Ti4GaN2 [Cmcm], dilute V solute | r2SCAN | heat of solution of V 0.11 eV | heat of solution of V at saturation 0.23 eV | change of volume by one atom of V -2.5 Å³